Calculated properties

| Formula | Space group | System | Theory | Surface energy per unit area [J/m^2] |
|---|---|---|---|---|
| Rb$_2$CuAuCl$_6$ (rubidium copper gold chloride) | I4/mmm, tetragonal | (100) slab, slab thickness = 3.5 Å | HSE06 | 0.09 |